DFT results

Ga2SeTe2, sheet, on the lattice of Sc2SeTe2
functional: DFT-LDA
lowest optical phonon at the zone centre (negative if imaginary): -87.28 cm⁻¹